Simulation summary

At the PBEsol level, rhombohedral Ra<sub>2</sub>AsI in R-3m shows a bulk modulus K of 25 GPa.
According to MACE-MPA-0 (machine-learned potential), L12 TiCo<sub>3</sub> (ε<sub>biax</sub> = -3.6% in the (111) plane) (remark: without LO-TO splitting) has a highest Γ-point phonon frequency of 318 cm-1.
At the HISS level, monoclinic Nb<sub>3</sub>Ge<sub>5</sub>As in C2 shows a mean atomic volume of 15.8 Å^3/atom.
At the HSE06 level, orthorhombic NiCuAl in Cmcm (ε<sub>biax</sub> = +2.4% in the (010) plane) shows a calculated bandgap of 0.00 eV.
At the r2SCAN+D4 level, rhombohedral ordered Mg<sub>0.5</sub>Zn<sub>0.5</sub>O in R3m (P = 4 GPa) shows a static k value of 6.7.
At the rev-vdW-DF2 level, SrIr3Ga2 in P6/mmm shows a lowest q = 0 optical phonon frequency ν<sub>opt</sub> (minus sign if imaginary) of -93.63 cm-1.
At the r2SCAN level, orthorhombic perovskite lanthanum gallate (ε<sub>biax</sub> = +0.75% in the (001) plane) shows an E<sub>strained</sub> − E<sub>unstrained</sub> of 1.162 meV per atom and a mean in-plane normal stress in the tension-positive convention of 2.090 GPa.
At the PBEsol level, tetragonal Ta<sub>3</sub>TiW<sub>4</sub> in P4/mmm shows a density of states N(E) averaged over approximately E<sub>F</sub> ± 0.2 eV of 0.946 states/eV per atom, a Voigt–Reuss–Hill shear modulus of 68.93 GPa, a VRH-averaged elastic modulus E of 189.1 GPa, an elastic stiffness constant C<sub>11</sub> of 354.9 GPa, an elastic stiffness constant C<sub>12</sub> of 190.4 GPa and an elastic stiffness constant C<sub>13</sub> of 194.3 GPa.
At the PBEsol level, tetragonal HfZrMoCo in P4mm shows a lowest q = 0 optical phonon frequency ν<sub>opt</sub> (minus sign if imaginary) of 90.17 cm-1.
According to r2SCAN, monoclinic AlNb<sub>2</sub>MoW<sub>2</sub> in C2/m has a calculated bandgap of 0.00 eV.
At the HSE06 level, rhombohedral Ba<sub>2</sub>LaTaO<sub>6</sub> in R-3 (ε<sub>biax</sub> = +2.4% in the (10-10) plane) shows a calculated bandgap of 4.97 eV.
At the r2SCAN level, MgZn5S2Te4 in P3m1 shows a mass density of 4.887 g/cc, an average nearest-neighbor distance ⟨d<sub>NN</sub>⟩ of 2.513 angstrom, a unit-cell edge length a of 4.193 angstrom, a cell parameter along the c axis of 20.66 angstrom and a Zn-site bond length averaged over the 4 nearest neighbours of 2.550 angstrom.